{"compound": "Cu₆SnO₈", "space_group": "Fm-3m", "method": "BLYP", "remark": "doubtful: it includes the strain energy of another functional's geometry", "heat of formation [eV atom⁻¹]": -0.81}
{"compound": "Ti₅TaCo₆", "space_group": "Cmmm", "method": "BEEF-vdW", "remark": "doubtful: it includes the strain energy of another functional's geometry", "heat of formation [eV atom⁻¹]": -0.34}
{"compound": "MgCoGa", "space_group": "P4/nmm", "method": "WC", "remark": "doubtful: it includes the strain energy of another functional's geometry", "heat of formation [eV atom⁻¹]": -0.20}
{"compound": "Pt4GeTe5", "space_group": "R-3m", "method": "PET-OMat-S (machine-learned potential)", "heat of formation [eV atom⁻¹]": -0.16}